Calculated properties

hcp Os(0001)–bcc W(110) contact, layers listed bottom to top, 15:14 commensurate supercell, up to 1% strain, close-packed directions misaligned by 11° between successive crystals | r2SCAN (remark: an idealized interface) | net Bader charge per unit area of the lower Os: -3.7 e/nm² | net Bader charge of the upper W normalised to interface area: 3.7 e/nm²